Calculated properties

When a Ga atom (bonded to 3 O at 1.85 to 1.92 Å and 1 In at 2.77 Å; 1.5 Å from the defect's centre; 6.8 Å into the amorphous InGaZnO4 from the interface) at an O vacancy (charge 0; 6.3 Å into the amorphous InGaZnO4 from the interface) in a stack of a-HfO2/a-InGaZnO4 stack is calculated with PBEsol ΔSCF on HSE06 geometries (remark: atoms' shifts narrowly missed their lab check; one small model of the interface; includes a wider rearrangement of the stack), the ΔEB(Ga 2p) referenced to the average line position inside the a-InGaZnO4 layer without the defect is -0.36 eV, the Ga 2p initial-state shift with respect to the average binding energy in the interior of the amorphous InGaZnO4 without the defect is 0.23 eV and the total minus initial-state Ga 2p BE shift, both measured from the mean line inside the amorphous InGaZnO4 with the defect absent is -0.59 eV.